- MnFeGe in #59: r2SCAN+rVV10 density of states within about 0.4 eV of the Fermi energy 0.474 states/eV per atom, DOS spin polarization near E$_F$ -32.85 %, largest local spin magnetic moment μ$_{spin}$ 3.359 μB
- V5Cr4 in I4/mmm, (110) surface, 18.4 Å film: hybrid DFT (HSE06) vacuum work function 5.0 eV